crystal & method & remark & C-C distance in the transition state (breaking bond) [Å] & magnitude of the transition state's imaginary frequency (rigid slab) [cm-1] & net Bader charge on the adsorbate in the transition state [e] & zero-point correction to the forward barrier [eV] \\
\hline
decomposition of adsorbed CHCC to adsorbed CHC and adsorbed atomic carbon on Hf/N-terminated HfN(100) & rev-vdW-DF2 & the barrier may be too low, as DFT didn't follow the whole path; a much lower path may exist & 2.15 & 171 & -1.67 & -0.06 \\